DFT results

(010)-oriented Sc2InN3 surface in Immm, No. 71, 4.6 Å thick layer by r²SCAN → surface energy σ 1.1 J/m2
AlInSb2 in P4/mmm, No. 123 by PBEsol → atomic volume 25 A^3/atom
Au4NI in I-4m2, (100) surface, 14.4 Å film by r²SCAN → mean nearest-neighbour (NN) spacing 2.205 angstrom, film thickness t from the outermost nuclear positions 13.73 angstrom, minimum interatomic distance 2.023 angstrom
In3GaSe3S, nanosheet by PBEsol (remark: doubtful) → electron affinity 4.5 eV